Simulation summary

interstitial F in amorphous In-Ga-Zn oxide (In:Ga:Zn = 10:1:1), at a site where it rests at charge -1 as a fluoride ion, with F bonded to Zn at 2.10 Å, In at 2.17 Å, In at 2.35 Å, Fermi level at the conduction band minimum, against ½F2 | HSE06 hybrid DFT (remark: a learned potential made the glass; not checked against measurements; one site in one model) | formation energy (charge -1): -2.78 eV
isolated neutral Mn–Nb diatomic system, lowest-lying state found, measured from the free-atom dissociation limit | scalar-relativistic MP2 (remark: not checked against measurements; less sure, as one determinant describes the pair poorly; far from CCSD(T), as second order isn't enough) | interaction energy (1.2 Å apart): 23.57 eV | interaction energy (1.3 Å apart): 7.421 eV | interaction energy (1.4 Å apart): -2.795 eV | interaction energy (1.5 Å apart): -8.593 eV | interaction energy (1.6 Å apart): -8.521 eV
a-Si3N4 surface bearing 4.3 NH2 groups and 4.3 NH groups per nm², reaction N-H* + Ru(EtCp)(NC4H4) → N-Ru(EtCp)* + pyrrole (Ru(EtCp)(NC4H4) = (ethylcyclopentadienyl)(pyrrolyl)ruthenium), 1.16 nm² periodic slab, gas held at 10 Pa | transition-state theory on optB88-vdW//r2SCAN+rVV10 (remark: not checked against measurements; its edge-sharing tetrahedra may be unusually reactive; one patch of a glass that a learned potential made; the slab has a lower form) | Arrhenius activation energy of desorption of the gaseous product (250 °C): 1.16 eV | log10 of the rate constant of desorption of the gaseous product in s⁻¹ (250 °C): 7.5
O2 on the hydroxylated (0001) face of alpha-phase Al2O3 bearing 15.3 bridging OH nm⁻², adsorbed as the whole molecule, 0.73 per square nanometre | r2SCAN+rVV10 | shortest nonbonded distance from adsorbate O to surface H: 2.63 Å | largest change in O-O bond length on adsorption: -0.001 Å
CoCp(CO)2 adsorbed on Mo(110), with half a layer of O in threefold hollows (2×1), adsorbed as the whole molecule, 0.89 per square nanometre | r2SCAN+rVV10 | deformation energy of the surface: 0.75 eV | deformation energy of the adsorbate: 3.06 eV | interaction energy of the deformed adsorbate and surface: -5.75 eV | nonlocal dispersion term of the adsorption energy: -0.86 eV
wurtzite Al0.67Sc0.33N doped with Ge (18.8% of cation sites), charge-compensated by cation vacancies (6.25% of cation sites), 0 GPa, one Al20Sc16Ge9N48 quasirandom supercell, lowest of the unconstrained ferroelectric switching paths found, 48 formula units | DFT-LDA (remark: not checked against measurements) | switching barrier: 49.9 meV per formula unit
HfSi (hafnium monosilicide) (Pnma), 0.2 atomic percent excess silicon | RPBE + dilute-defect thermodynamics (remark: the same calculation in r2SCAN missed its lab check on diffusion in compounds; a lower path may exist) | effective activation energy at 300 °C of diffusion by the Hf vacancy, formation plus migration (along a): 4.34 eV | effective activation energy at 300 °C of diffusion by the Si antisite-vacancy pair, formation plus migration (along a): 4.03 eV | effective activation energy at 300 °C of diffusion by the divacancy, formation plus migration (along a): 5.51 eV | effective activation energy at 300 °C of diffusion by the Hf interstitial, formation plus migration (along a): 10.76 eV
reaction Hdmpd* → dmpd* + H* on Ru(10-11), Hdmpd: 2,4-dimethyl-1,3-pentadiene, dmpd: 2,4-dimethylpentadienyl | non-spin-polarized r2SCAN+rVV10//rev-vdW-DF2 in VASP (remark: the same calculation in rev-vdW-DF2 missed its lab check; these minima needn't be the lowest) | forward barrier from the local minimum just before the transition state: 0.009 eV | reverse barrier from the local minimum just after the transition state: 0.483 eV
single Si atom adsorbed on a suspended 2H-MoSe2 monolayer | HSE06 hybrid DFT (remark: such values missed their lab check) | transition level above valence band (+2/+1): 0.39 eV | transition level below conduction band (+2/+1): 1.59 eV | transition level relative to the vacuum level (+2/+1): -5.33 eV
beta-gallium(III) oxide (C2/m), Cl_i, in the most stable geometry along its diffusion pathway | DFT (PBEsol) (remark: a rival form or path lies close; not checked against measurements) | relaxation volume (charge -1, Fermi level at the valence band top): 17.9 Å³ | relaxation volume (charge -1, Fermi level at the conduction band bottom): 10.6 Å³
short-circuited Mo(110)/Hf0.5Zr0.5O2(001)/Mo(110) capacitor with a polar Pca2_1 film, 8 cation planes thick, ordered alloy, bcc Mo strained to fit the film, abrupt single-domain model, polarization counted from cubic fluorite, with 1/2 O removed for each outermost cation at its top interface, polarized away from the top interface | RPBE on r2SCAN+rVV10 geometries (remark: the same calculation in HSE06 missed its lab check) | electron barrier (interface that the polarization points away from): 1.32 eV | electron barrier (interface that the polarization points toward): 1.28 eV | hole barrier (interface that the polarization points away from): 2.84 eV | hole barrier (interface that the polarization points toward): 2.88 eV
amorphous In-Ga-Zn-O (In:Ga:Zn = 3:2:1), 102 O atoms, pristine, quenched model 1 | r2SCAN meta-GGA (remark: not checked against measurements; a learned potential made the glass) | mean initial-state O 1s binding-energy shift (of the 8 bonded to 3 In and 1 Zn, relative to the mean of all): -0.04 eV | mean initial-state O 1s binding-energy shift (of the 3 bonded to 4 In, relative to the mean of all): -0.36 eV | mean initial-state O 1s binding-energy shift (of the 6 bonded to 1 In and 2 Ga, relative to the mean of all): 0.05 eV | mean initial-state O 1s binding-energy shift (of the 5 bonded to 1 In, 2 Ga and 1 Zn, relative to the mean of all): 0.49 eV | mean initial-state O 1s binding-energy shift (of the 10 bonded to 1 In, 1 Ga and 1 Zn, relative to the mean of all): -0.22 eV | mean initial-state O 1s binding-energy shift (of the 4 bonded to 1 In, 1 Ga and 2 Zn, relative to the mean of all): 0.12 eV
gaseous In(C5Me5), name: (pentamethylcyclopentadienyl)indium | ωB97X-D3(BJ) | In-C distance (center to ligand): 2.554 Å
isolated neutral N–Br diatomic system, vs. E_cm, classical scattering on the repulsive part of V(r), lowest state found | scalar-relativistic LDA (remark: not checked against measurements) | momentum-transfer cross section (at 100 eV): 2.49 Å² | momentum-transfer cross section (at 300 eV): 1.45 Å² | momentum-transfer cross section (at 1000 eV): 0.666 Å² | momentum-transfer cross section (at 3000 eV): 0.291 Å²
an antiparallel bilayer of PtS2 sliding from AbC AcB to AbC BaC stacking, under a vertical pressure of 1 GPa, sites lettered from the bottom, anions in capitals | optB86b-vdW (remark: not checked against measurements) | lattice constant (fixed at the lone layer's): 3.544 Å | change in the electrostatic potential step (vacuum above minus below): -242.6 mV | switchable 2D polarization (half the magnitude of the change in the vertical dipole per area): 1.074 pC/m | 2D elastic constant C11 of one layer: 86.7 N/m | 2D elastic constant C12 of one layer: 24.2 N/m
amorphous InGaO_x (In/Ga = 3/1), O atom (bonded to 3 In and 1 Ga at 2.02 to 2.30 Å), pristine, quenched model 3 | r2SCAN meta-GGA (remark: such values missed their lab check; a learned potential made the glass) | quadrupole coupling C_Q of ¹⁷O: 1.87 MHz | field-gradient asymmetry η: 0.43
a-Si2N2O with mixed termination (1.7 NH2 + 3.4 OH + 3.4 NH per nm²), reaction AsH3 → AsH2* + H* (with the H going to the surface's N or O, opening one of the surface's Si-N bonds), 1.18 nm² surface unit cell | ωB97M-V//r2SCAN+rVV10 (remark: not checked against measurements; its edge-sharing tetrahedra may be unusually reactive; one patch of a glass that a learned potential made; the slab has a lower form) | reaction energy (from the separated reactants to the adsorbed products, with the surface annealed): -0.13 eV
[Fe(H2O)6]³⁺(aq) + C5H8NO2⁻(aq) ⇌ [Fe(C5H9NO2)(OH)(H2O)4]²⁺(aq) + H2O, ligand, in any protonation state: L-prolinate | PBE0-D3(BJ)/SMD//B3LYP-D4 with no outer waters (remark: the same calculation in ωB97M-V/SMD missed its lab check; the method's mean absolute error on like measurements is 8.8 log units) | log10 of the binding constant at 25 °C: 26.9
ZnInGaO4 (indium gallium zinc oxide) (R3m), N_i | r2SCAN meta-GGA (remark: the spin is unsure; a lower state may be missing) | unpaired electrons (charge +3): 0.0 | unpaired electrons (charge +2): 1 | unpaired electrons (charge +1): 2 | unpaired electrons (charge 0): 1 | local moment on the N atom (charge +2, in its PAW sphere): 0.51 μB | local moment on the N atom (charge +1, in its PAW sphere): 0.87 μB
isolated neutral F–Fe diatomic system, lowest state identified, negative values mean the iron end is negative | scalar-relativistic r2SCAN | dipole moment (1.5 Å apart): 2.08 D
YBi2Cu2O4Se2 (I4/mmm), r2SCAN structure | r2SCAN meta-GGA | product ρλ of resistivity and mean free path (constant mean free path, along a): 32.5 ×10⁻¹⁶ Ω m² | product ρλ of resistivity and mean free path (constant mean free path, along c): 1290 ×10⁻¹⁶ Ω m² | product ρλ of resistivity and mean free path (constant mean free path, from the conductivity's mean over directions): 48.1 ×10⁻¹⁶ Ω m²
ferroelectric LiNbO3 (R3c), Ti on Nb's site | r2SCAN with HSE06 band edges (remark: this method missed its lab check on levels) | zero phonon line (electron capture at charge 0): 3.94 eV | relaxation energy (electron capture at charge 0): 1.16 eV | mean phonon energy (electron capture at charge 0): 58 meV | lower bound on the Huang Rhys factor (electron capture at charge 0): 20.0 | classical barrier to nonradiative capture (electron capture at charge 0): 1.66 eV | emission width at 300 K (electron capture at charge 0): 0.68 eV
YF3(010), reaction Y* + 3 F* + 2 Hacac(g) → Y vacancy + YF(acac)2(g) + 2 HF(g) at a top Y atom (originally bonded to 8 F), 1.66 nm² cell | r2SCAN+rVV10 (remark: this method missed its lab check on which materials etch) | overall reaction energy per atom removed: 5.35 eV
amorphous InZnO_x (In/Zn = 1/1), O atom (neighbours Zn at 1.97 Å (which has 3 O), In at 2.12 Å (5 O), In at 2.23 Å (5 O), In at 2.27 Å (6 O); 2.7 Å from the defect) at an O vacancy (charge +2; the missing O was bonded to 2 In and 2 Zn; nearest metals Zn at 2.3 Å, In at 2.5 Å, In at 2.7 Å, Zn at 3.1 Å and Zn at 3.2 Å), spectrum broadened by 1 eV, photon energies calibrated using the experimental ZnO peak | r2SCAN with half a core hole (remark: not checked against measurements; a learned potential made the glass) | peak cross-section of the O K-edge absorption (1st of 2 peaks): 1.15 Mb | peak cross-section of the O K-edge absorption (2nd of 2 peaks): 0.83 Mb